Calculated properties

When Cs2KAgTe (space group Cmc21) is calculated with GGA-PBE, the density is 3.34 g/cm³, the energy above competing phases is 106 meV/atom and the cohesive energy is 1.97 eV/atom.

We ran r²SCAN on Mn$_{2}$NiSn$_{6}$ (space group I4/m, tetragonal) and found that its density is 8.05 g/cm³, its energy above competing phases is 89 meV/atom, its cohesive energy is 3.40 eV/atom and its states at Fermi level is 0.49 per eV per atom.

When MnFe(CO$_{3}$)$_{2}$ (space group P2/c, monoclinic) is calculated with r²SCAN, the density is 3.85 g/cm³, the energy above competing phases is 13 meV/atom and the cohesive energy is 5.60 eV/atom.

We ran r2SCAN+rVV10 on KRh$_{3}$Te$_{3}$ (space group Immm, orthorhombic) and found that its density is 6.78 g/cm³, its energy above competing phases is 113 meV/atom, its cohesive energy is 4.14 eV/atom and its states at Fermi level is 0.49 per eV per atom.

Experiment gives VO (Fm-3m) a density of 5.76 g/cm³ (288 to 298 K). We ran r2SCAN+U+rVV10 on VO (space group Cmcm) and found that its density is 5.63 g/cm³ and its energy above competing phases is 34 meV/atom.

When Pd2InGa (space group P4/mmm) is calculated with r²SCAN, the density is 10.31 g/cm³, the energy above competing phases is 49 meV/atom, the cohesive energy is 3.93 eV/atom and the states at Fermi level is 0.36 per eV per atom.

We ran r²SCAN on Cs2HgCl4 (space group Ama2) and found that its density is 3.76 g/cm³, its energy above competing phases is 27 meV/atom and its cohesive energy is 2.66 eV/atom.

When RuReO$_{4}$ (space group I4$_{1}$md, tetragonal) is calculated with r²SCAN, the density is 9.08 g/cm³, the cohesive energy is 5.59 eV/atom and the states at Fermi level is 0.468 per eV per atom.